Simulation summary

We ran HSE06 ΔSCF on r²SCAN geometries on the complex formed by an aluminum dopant on a gallium site and an aluminum dopant on a zinc site in InGaZnO₄ [P2/m] (Ga and Zn ordered in rows, charge +1, atom: Al with 5 O at 1.79 to 2.22 Å, part of the defect) (remark: such values missed their lab check, which had only other elements) and found that its ΔEB(Al 2p) relative to Al_Ga (q = 0) is 0.64 eV. We ran PBEsol on the band of the antisymmetric Si-Cl stretch of Cl bonded to Si (mixed with the skeletal bend at Si bonded to C, two Cl and O; one mode per cell) at the reacting site after the step O-H* + Si(nPr)Cl3 → O-Si(nPr)Cl2* + HCl on α-cristobalite SiO2(101) with 4.9 single silanols per nm² (1.6 nm² cell) (remark: not checked against measurements; the product may have lower forms; rough, from few k-points) and found that its infrared band strength per cell, summed over the two in-plane axes is 220 km/mol.